Simulation summary

When a bilayer of GaSe-type In2SeTe (Se-In-In-Te from the bottom) with its upper layer shifted 5/12 of the cell's long diagonal from AbbA AccA stacking (sites lettered from the bottom, anions in capitals, AbbA BaaB is at 1/3) is calculated with r2SCAN+rVV10 (remark: not checked against measurements), the stacking energy relative to AbbA BaaB is 10.56 meV per unit cell, the interlayer gap Δz between the interfacial atomic planes is 3.355 Å and the electrostatic potential difference (vacuum above minus vacuum below) is 514.7 mV.
We ran r2SCAN+rVV10 on a bilayer of GaSe-type GaInSe2 (Se-In-Ga-Se from the bottom) on GaSe-type GaInSe2 (Se-Ga-In-Se from the bottom) with its upper layer shifted 1/6 of the cell's long diagonal from AbbA AccA stacking (sites lettered from the bottom, anions in capitals, AbbA BaaB is at 1/3) (remark: not checked against measurements) and found that its stacking energy relative to AbbA BaaB is 44.85 meV per unit cell and its interlayer gap Δz between the interfacial atomic planes is 3.569 Å.
When an antiparallel bilayer of GaSe-type AlSe in AbbA CbbC stacking (sites lettered from the bottom, anions in capitals) is calculated with optB86b-vdW (remark: not checked against measurements; sensitive to the choice of valence shells), the stacking energy relative to AbbA BaaB is -0.07 meV per unit cell and the interlayer gap Δz between the interfacial atomic planes is 3.267 Å.
When an antiparallel bilayer of GaSe-type InTe with its upper layer shifted 7/12 of the cell's long diagonal from AbbA AccA stacking (sites lettered from the bottom, anions in capitals, AbbA BaaB is at 1/3) is calculated with r2SCAN+rVV10 (remark: not checked against measurements), the stacking energy relative to AbbA BaaB is 12.76 meV per unit cell and the interlayer gap Δz between the interfacial atomic planes is 3.456 Å.
We ran rev-vdW-DF2 on a Ga$_2$SSe bilayer of GaSe-type layers in AbbA CbbC stacking, the lower layer S-Ga-Ga-Se and the upper Se-Ga-Ga-S from the bottom (sites lettered from the bottom, anions in capitals) (remark: not checked against measurements; sensitive to the choice of valence shells) and found that its stacking energy relative to AbbA BaaB is 2.03 meV per unit cell and its interlayer gap Δz between the interfacial atomic planes is 3.238 Å.
We ran rev-vdW-DF2 on a bilayer of GaSe-type GaInTe2 (Te-Ga-In-Te from the bottom) on GaSe-type GaInTe2 (Te-In-Ga-Te from the bottom) in AbbA CbbC stacking (sites lettered from the bottom, anions in capitals) (remark: not checked against measurements; sensitive to the choice of valence shells) and found that its stacking energy relative to AbbA BaaB is -14.74 meV per unit cell and its interlayer gap Δz between the interfacial atomic planes is 3.223 Å.
We ran LDA on an antiparallel bilayer of GaSe-type AlSe on GaSe midway between AbbA BaaB and AbbA CbbC stacking (sites lettered from the bottom, anions in capitals, strained to a common lattice) (remark: not checked against measurements) and found that its stacking energy relative to AbbA BaaB is 13.78 meV per unit cell, its interlayer gap Δz between the interfacial atomic planes is 3.277 Å and its electrostatic potential difference (vacuum above minus vacuum below) is 41.7 mV.